First-principles data

According to rev-vdW-DF2, the reaction TaI5* + SiI3* → TaI4* + SiI4* on Si-terminated TaSi2(10-12) (remark: close to its periodic image, so may depend on the cell's size; a lower path, on which other bonds change too, may exist; the barrier may be far too high, as the path may not begin at the reactant's lowest pose; further bonds break past the saddle) has a length of the breaking Ta-I bond in the transition state of 3.88 angstrom, a forming I-Si bond distance at the TS of 2.85 angstrom, a magnitude of the TS imaginary frequency with the slab atoms held fixed of 57 cm-1, a net Bader charge on the adsorbate in the activated complex of -0.79 e and a ZPE(TS) − ZPE(reactant state) of -0.01 eV.